DFT results

aqueous cleavage of the Si-Si bond of Si(NH2)3-SiH3 (a cluster model of silicon-rich nitride) by HF, associative attack at 1 molar etchant, with 3 more water molecules included explicitly | r2SCAN-D4/SMD//B3LYP-D4 (remark: this method missed its lab check; probably overstates the barrier, as another protonated group would leave first) | largest free energy barrier at 25 °C measured from the reactants or any preceding on- or off-pathway minimum 69.8 kJ/mol | log10 of the Eyring rate constant per bond (s⁻¹) at 25 °C and 1 M etchant 0.6
W(110) (clean surface), reaction Mo(MeCp)(CO)2(NO) → O* + C8H7MoNO2* (Mo(MeCp)(CO)2(NO) = dicarbonyl(methylcyclopentadienyl)(nitrosyl)molybdenum) at a full inhibitor layer of butanethiol (bound by BuSH → C4H9* + S* + ½ H2; 2.7 per nm²), surface cell area 1.48 nm² | rev-vdW-DF2//r2SCAN+rVV10 (remark: not checked against measurements; its electronic state is in doubt; the inhibitors move aside, over an unknown barrier; the top may be a constrained point on the way into the layer) | energy of the transition state with respect to the separated reactants 0.18 eV